Simulation summary

r2SCAN+rVV10 predicts that orthorhombic Tb3As2S in No. 71 has a bulk modulus B0 of 91 GPa.

r2SCAN gives monoclinic Tl5As in No. 12 a mass per unit volume of 10.39 g/cm3, an E_compound − E_competing phases of 33 meV/atom and an electronic density of states at the Fermi level N(EF) of 0.34 per eV per atom.

r2SCAN+U predicts that trigonal Mn4BiLaO12 in No. 162 has a shear modulus G of 77 GPa and a Young's modulus of 201 GPa.

r2SCAN gives orthorhombic Pd5BaGe3 in No. 63 a bulk modulus B0 of 112 GPa.

r2SCAN predicts that orthorhombic Al2EuS4 in No. 66 has a formation energy per atom of -1.7 eV atom⁻¹.

r2SCAN predicts that cubic CaPo in No. 225 has a r2SCAN phonon thermal conductivity in the a direction at room temperature from Boltzmann transport theory of 8.06 W m-1 K-1, a lattice thermal conductivity along the b axis at room temperature (BTE, r2SCAN) of 8.06 W m-1 K-1, a lattice thermal conductivity along the c axis at room temperature (BTE, r2SCAN) of 8.06 W m-1 K-1, a phonon MFP at 50% of cumulative κL at room temperature from the Boltzmann transport equation with r2SCAN of 72.1 nm, an average LTC at room temperature excluding isotope scattering, from r2SCAN Boltzmann transport calculations of 8.08 W m-1 K-1 and a fractional four-phonon contribution to the inverse lifetime of heat-carrying phonons at room temperature from Boltzmann transport theory at the r2SCAN level of 19.6 %.

r2SCAN gives η′-Sn5Cu6(110) a surface energy σ of 0.8 J m⁻².

r2SCAN+rVV10 predicts that Na2ZnSiO4 in Pc has a piezoelectric d coefficient for hydrostatic loading of 2.8 pC/N, a maximum shear-mode piezoelectric charge coefficient of 21.9 pC/N and a largest squared coupling factor of the thickness-shear mode of 20.4 %.